Computed values

| formula | space group | functional | net magnetization [μB per atom] | lab value |
|---|---|---|---|---|
| cubic Hf₇Si | Im-3m, No. 229 | r2SCAN | 0.00 | - |
| orthorhombic ScMnFe | Cmcm, No. 63 | r2SCAN | 0.53 | - |
| Mg2Ga2PN5 | Cc | r²SCAN+rVV10 | 0.00 | - |
| monoclinic Sn₂TaO₆ | P2₁/c, No. 14 | r²SCAN+rVV10 | 0.00 | - |
| monoclinic Co₂VO₄ | Cm, No. 8 | r²SCAN+U | 0.57 | Co2VO4 (spinel, Fd-3m): saturation moment per atom 0.03 μB (4 K) |
| tetragonal Ir₂SiO₆ | P-42₁m, No. 113 | r2SCAN | 0.00 | - |
| MgWO3 | P-1 | r2SCAN | 0.00 | - |
| hexagonal Zn₃WO₅ | P-62c, No. 190 | r2SCAN | 0.00 | - |